Calculated properties

Crystal; Space group; Theory; Result; lab value
La4CTe2S; P2/m; r2SCAN+rVV10; "R at λ = 450 nm 25 %; R at λ = 550 nm 21 %; R at λ = 633 nm 21 %; R at λ = 650 nm 24 %"; -
hexagonal HgO; -; r2SCAN+rVV10 shifted to the HSE06 gap; "index of refraction at 589 nm for light polarized perpendicular to the c-axis 2.43; c-axis refractive index at 589 nm 2.58"; "HgO (Pnma): refractive index = 2.5 (293 K); HgO (phase not stated): refractive index = 2.37 (at 589 nm, lower of two listed values)"
Ni2Mn3Fe(PO4)6; P1; r2SCAN+U; "B/G 3.60; compressional wave velocity 7.55 km/s; transverse sound velocity 3.40 km/s; average speed of sound 3.84 km/s; TD 504 K; κL,min 1.6 W m-1 K-1"; -
C10H12N2O3S; P-1; r2SCAN+rVV10 shifted to the HSE06 gap; "RI (long-wavelength limit) 1.87; ion-clamped dielectric constant 3.51; refractive index at a wavelength of 589 nm 2.02; long-wavelength Δn 0.659; optical birefringence at 589 nm 0.953; direct optical absorption onset E_onset at 1 μm⁻¹ 2.84 eV"; -
YPdPt4Al2; I4/mmm; DFT-r2SCAN; "R at λ = 450 nm 52 %; R at λ = 550 nm 52 %; R at λ = 633 nm 55 %; R at λ = 650 nm 54 %"; -
RhF3; Cmc2_1; DFT-r2SCAN; "average QTAIM atomic volume of Rh 12.4 Å³; average QTAIM atomic volume of F 13.2 Å³"; -
CsYbBr3; Pm-3m; r2SCAN+rVV10; "B/G 1.74; compressional wave velocity 2.99 km/s; transverse sound velocity 1.71 km/s; average speed of sound 1.90 km/s; TD 171 K; κL,min 0.33 W m-1 K-1"; -
Rb3PaU2Te6; C2/m; r2SCAN+rVV10; "Pa-site μ_spin magnitude (incl. SOC) 1.29 μB; U-site μ_spin magnitude (incl. SOC) 2.65 μB"; -